We ran RPBE on a single Ni atom adsorbed on Ir(110) (remark: the same calculation in r2SCAN+rVV10 missed its lab check on barriers) and found that its hopping diffusion barrier in the easiest direction is 0.656 eV, its hopping diffusion barrier in the second easiest direction is 1.132 eV and its barrier for exchange with a surface atom is 1.177 eV.